First-principles data

r²SCAN predicts that Pr2NiTiO6 (Fm-3m) (remark: doubtful: it includes the strain energy of another functional's geometry) has an enthalpy of formation of -3.02 eV atom⁻¹.